Compound & Space group & Case & Functional & Calculated electronic band gap [eV] & measured \\
\hline
Al1 Ga1 In2 O6 & Cm & +1.6% biaxial strain in the (001) plane, other dimensions held & HSE06@PBE & 3.27 & - \\
hexagonal Y$_2$O$_3$ & P$\bar{3}$m1 & +1.5% shear strain between [11-20] and [0001] & HSE06@PBE & 5.96 & unstrained Y2O3 (Ia-3): band gap = 5.6 eV (approximate value) \\
Mo$_3$WS$_8$ & Pmm2 & +1% biaxial strain in the (010) plane & HSE06@PBE & 1.25 & - \\
Hf$_3$CN$_2$ & C2/m & -3% biaxial strain in the (001) plane & AM05 & 0.00 & - \\